[r2SCAN] amorphous InGaZnO4 of low density (4.75 g/cm³), Zn atom (neighbours O at 1.96, 1.97, 1.98 and 2.01 Å; nearest metal Zn at 2.89 Å; 5.02 Å from the defect) at an O vacancy (charge +1; the missing O was bonded to 2 In and 1 Ga; nearest metals Ga at 1.9 Å, In at 2.0 Å, In at 2.5 Å, Ga at 3.3 Å and In at 3.7 Å) (remark: a learned potential made the glass; this form is never the stable one in HSE06): atomic s spin population ρs in the PAW sphere = 0.003 electrons, α minus β p-electron population in the atom's PAW sphere = 0.003 electrons, local d spin magnetization in the PAW sphere = 0.002 electrons